| Crystal | Symmetry | System | Theory | Remark | Result |
|---|---|---|---|---|---|
| monoclinic GaI (gallium(I) iodide) | No. 12 | - | PET-OMAD-S+D3(BJ) (machine-learned potential) | - | lowest zone-center optical phonon frequency (negative if imaginary) 21.74 cm^-1 |
| orthorhombic In2SbAsS6 | No. 31 | - | DFT (r2SCAN) | - | lowest zone-center optical phonon frequency (negative if imaginary) 16.14 cm^-1; one-third of the trace of the high-frequency dielectric tensor 7.397; orientationally averaged refractive index in the long-wavelength limit 2.720 |
| trigonal Sn4TiS4Se6 | No. 156 | - | rVV10 | - | lowest zone-center optical phonon frequency (negative if imaginary) -51.95 cm^-1 |
| HfSSe | P3m1 | -2% biaxial strain in the (0001) plane | r2SCAN+D3(BJ) | - | lowest zone-center optical phonon frequency (negative if imaginary) 14.96 cm^-1 |
| monoclinic ZnCd3SSe2Te | No. 8 | uniaxially strained by +3% along [010] | DFT (PBEsol) | - | lowest zone-center optical phonon frequency (negative if imaginary) 32.84 cm^-1 |
| tetragonal ZnCdGeSe4 | No. 82 | - | DFT (r2SCAN) | - | lowest zone-center optical phonon frequency (negative if imaginary) 60.60 cm^-1; one-third of the trace of the high-frequency dielectric tensor 6.397; orientationally averaged refractive index in the long-wavelength limit 2.529 |
| rhombohedral ZnCd4S2Se3 | No. 160 | (0001)-plane biaxial strain: -2% | DFT (PBEsol) | - | lowest zone-center optical phonon frequency (negative if imaginary) 24.02 cm^-1 |
| tetragonal BaSrCa2Sb2O | No. 107 | - | hybrid DFT (HSE06) | - | lowest zone-center optical phonon frequency (negative if imaginary) 65.48 cm^-1 |
| hexagonal AuZnIn2 | No. 194 | - | PET-OMAD-S (machine-learned potential) | - | lowest zone-center optical phonon frequency (negative if imaginary) -51.70 cm^-1 |
| monoclinic Zn5S2SeTe2 | No. 12 | - | PET-OMat-S (machine-learned potential) | - | lowest zone-center optical phonon frequency (negative if imaginary) -54.43 cm^-1 |
| tetragonal CuNb2Sb3 | No. 115 | uniaxially strained by +1.5% along [001] | PET-MAD-S 1.6 (machine-learned potential) | - | lowest zone-center optical phonon frequency (negative if imaginary) 86.49 cm^-1 |
| orthorhombic ZrSe5 | No. 63 | - | rVV10 | doubtful | lowest zone-center optical phonon frequency (negative if imaginary) 20.84 cm^-1 |
| monoclinic GaAlSSe2 | No. 9 | (001)-plane biaxial strain: -4.5% | DFT (r2SCAN) | - | lowest zone-center optical phonon frequency (negative if imaginary) 65.98 cm^-1 |
| monoclinic AuInSTe | No. 9 | - | hybrid DFT (HSE06) | - | lowest zone-center optical phonon frequency (negative if imaginary) 25.43 cm^-1 |
| Ba2YTaO6 | I4/m | - | DFT (r2SCAN) | - | lowest zone-center optical phonon frequency (negative if imaginary) 25.02 cm^-1 |
| tetragonal Li2CdSiSe4 | No. 82 | uniaxially strained by -0.8% along [100] | hybrid DFT (HSE06) | - | lowest zone-center optical phonon frequency (negative if imaginary) 60.66 cm^-1 |